DFT results

formula & system & functional & remark & log10(k/s⁻¹) from the adsorbed state at 250 °C \\
\hline
methylated amorphous SiO₂ with 2.8 × 10¹⁴ Si-CH₃/cm² and 1.4 × 10¹⁴ OH/cm² (SiOCH model) & reaction [C4H12NSi]* + Ru(acac)2(CO)2 → [C4H12NSi]Ru(acac)2(CO)* + CO (Ru(acac)2(CO)2 = bis(acetylacetonato)dicarbonylruthenium) at a full inhibitor layer of bis(dimethylamino)dimethylsilane (bound by SiMe2(NMe2)2 + H* → SiC4H12N* + C2H7N; 0.7 per nm²), 1.45 nm² supercell, gas pressure 10 Pa & transition-state theory on rev-vdW-DF2//r²SCAN+rVV10 & not checked against measurements; one patch of a glass that a learned potential made; the slab may have a lower form; with estimated vibrations & -9.6 \\